First-principles data

Calculations on W at the (221)[1-10] Σ9 STGB of fcc Ir (on Ir sites, solute coverage 4.51 atoms/nm²) with r2SCAN + Landauer transport (remark: this method missed its lab check on pure metals' clean boundaries; may not be converged) yield a specific resistance added to the clean boundary's of 0.256 fΩ m², a specific resistance of 0.891 fΩ m², a mean electron reflection probability of 63.5 % and a Landauer conductance per area of 0.7132 ×10¹⁵ S/m².